According to PET-OMAD-S+D3(BJ) (machine-learned potential), ZrKRbCl6 [I-4] has a volume per atom of 26.1 Å³/atom. According to r2SCAN, Cr3B4 [Immm] (-0.8% uniaxial strain along [001]) has a largest Cr–ligand distance in the first coordination shell of 2.319 Å and an average transverse strain of 0.183 %. According to SevenNet-l3i5 (machine-learned potential), CuNi4In [P-6m2] has a Hill-averaged shear modulus GH of 31.37 GPa, a polycrystalline Young's modulus (Hill) of 88.03 GPa, an elastic stiffness coefficient c11 of 223.5 GPa, an elastic stiffness coefficient c12 of 147.1 GPa, an elastic stiffness coefficient c13 of 76.25 GPa and an elastic stiffness coefficient c33 of 313.2 GPa. At the mTASK level, Ag2PbGeO4 [I222] (P = 12 GPa) shows a directional harmonic mean hole mass ⟨1/mh*⟩⁻¹ of 0.845 mₑ. According to PBEsol, NpOs2Si2 [I4/mmm] has a density of electronic states g(E) within roughly 0.2 eV on either side of the Fermi level of 2.087 states/eV per atom, an electron spin polarization in an energy window around EF of 72.60 % and a largest single-site spin moment (m_max) of 3.256 Bohr magnetons. At the vdW-DF-cx level, Ti2WHf3 [P4/mmm] shows a density of electronic states g(E) within roughly 0.2 eV on either side of the Fermi level of 1.879 states/eV per atom. At the HISS level, CoGe2 [Cmce] shows a density of electronic states g(E) within roughly 0.4 eV on either side of the Fermi level of 0.226 states/eV per atom. At the PBEsol level, RhNi5MnTa [Pmmm] (+1.6% axial strain along [010] at fixed cross-section) shows a total magnetic moment per atom of 0.51 Bohr magnetons per atom. At the vdW-DF2 level, Mg3BN3 [P4/mmm] (+1% [001] uniaxial strain) shows an elastic strain energy of 0.803 meV/atom and a longitudinal stress in uniaxial tension (+) or compression (−) of 2.236 GPa. At the PBEsol level, Ga2Ba3O6 [I4/mmm] (P = 20 GPa) shows a volume per atom of 13.3 Å³/atom. According to LDA, Ni3CoMgO8 [R-3m] ((11-20) biaxial strain, ε = -1.5%) has a calculated E_gap of 0.00 eV. According to SevenNet-l3i5 (machine-learned potential), Fe4CoNi3 [Fmm2] (remark: not the ground state) has a Hill-averaged shear modulus GH of 48.71 GPa, a polycrystalline Young's modulus (Hill) of 122.0 GPa, a frequency of the highest optical mode at Γ in the computed cell of 272.1 cm^-1, a Poisson's ratio (Voigt–Reuss–Hill average) of 0.252, an aggregate compressional wave velocity VP of 4.097 km s⁻¹ and a shear sound speed (polycrystalline) of 2.358 km s⁻¹. According to HSE06, MoNbC2 [P-6] has a calculated E_gap of 0.00 eV. At the PBEsol level, PtIn2CuO6 [R3] (cell parameters taken from CuBi2PtO6) shows a total magnetic moment per atom of 0.10 Bohr magnetons per atom. According to GFN1-xTB (tight binding), Mo3Nb2Se10 [Cm] (P = 2 GPa) has a calculated E_gap of 0.00 eV. At the PBEsol level, AlGa2Sb2P [Imm2] shows an aggregate compressional wave velocity VP of 4.785 km s⁻¹, a shear sound speed (polycrystalline) of 2.732 km s⁻¹ and a Debye temperature from elastic constants of 306.7 K. At the HSE06 level, CrB-type VB [Cmcm] (-2.25% uniaxial strain along [100]) shows a density of electronic states g(E) within roughly 0.2 eV on either side of the Fermi level of 0.198 states/eV per atom and a Fermi velocity averaged over the Fermi surface of 5.337 10⁵ m/s. At the r2SCAN level, ordered Cs2Rb0.5K0.5Bi [P-62m] shows an enthalpy of formation of -0.51 eV atom⁻¹. At the PET-OMAD-S (machine-learned potential) level, NiAl3 [Pmmm] (-1.6% biaxial strain in the (010) plane) shows an elastic strain energy of 4.640 meV/atom and a mean biaxial stress (tension positive) of -3.435 GPa. At the r2SCAN-L level, W2AlInS8 [Cm] shows a strong-absorption edge at α = 10 × 10⁴ cm⁻¹ of 1.118 eV, a reflectivity at 589 nm of 42.89 %, a RI at 589 nm of 3.195, an imaginary part of the refractive index at 589 nm of 2.186, a RI at 193 nm of 2.190 and an imaginary part of the refractive index at 193 nm of 1.779. According to r2SCAN+rVV10, VMoW2Te8 [P3m1] has a largest single-site spin moment (m_max) of 1.209 Bohr magnetons. At the PBE level, Fe17Y2C3 [R-3m] shows a total magnetic moment per atom of 1.56 Bohr magnetons per atom. At the TASK level, NaHfPO5 [C2/c] shows a calculated smallest direct gap of 6.320 eV. At the r2SCAN level, Pb7Se3Te4 [R-3m] (-0.8% [0001] uniaxial strain) (remark: doubtful) shows a directional harmonic mean hole mass ⟨1/mh*⟩⁻¹ of 0.131 mₑ.